DFT results

PET-MAD gives a La2TiVO6(111) slab (P21/c) an adsorption energy of intact CH4 from a machine-learned potential, with geometries optimized by the same potential of -0.53 eV.

PET-MAD predicts that an Y3Zr2Sn3(0001) slab (P63/mcm) has an adsorption energy of intact CH4 from a machine-learned potential, with geometries optimized by the same potential of -0.32 eV.

PET-MAD gives a Sr32O31(001) slab (P2/m) an adsorption energy of intact CH4 from a machine-learned potential, with geometries optimized by the same potential of -0.10 eV.

PET-MAD predicts that an Y2CrO6(310) slab (C2/c) has an adsorption energy of intact CH4 from a machine-learned potential, with geometries optimized by the same potential of -0.32 eV.

PET-MAD predicts that a PbZr2O6(31-1) slab (P21/c) has an adsorption energy of intact CH4 from a machine-learned potential, with geometries optimized by the same potential of -0.34 eV.

PET-MAD gives a Pt2SbTe3(001) slab (P-1) an adsorption energy of intact CH4 from a machine-learned potential, with geometries optimized by the same potential of -0.20 eV.

PET-MAD predicts that a Li2ZnNi3O8(100) slab (P213) has an adsorption energy of intact CH4 from a machine-learned potential, with geometries optimized by the same potential of -0.18 eV.